Computed values

According to RPBE ΔSCF on r²SCAN+rVV10 geometries, a surface W atom (bonded to 10 W, and to C and Al of the adsorbate; 0.1 Å above the adsorbate-free surface's top heavy atom) beside the adsorbed product of the step AlHMe2 → AlMe2* + H* on bare W(110) (coverage 0.88 per nm²) (remark: its lab check passed, but had no case like this; the product may have lower forms) has a W 4f7/2 BE (vs. EF, one-point calibration to experiment) of 31.26 eV and a W 4f7/2 binding energy shift relative to the substrate peak of -0.13 eV.